First-principles data

tetragonal SrAg6Sn2 (P4/mmm), neutral Sn vacancy defect (Vac_Sn), 36-atom cell, μi = μi(pure element) by DFT (r2SCAN) => formation energy 1.30 eV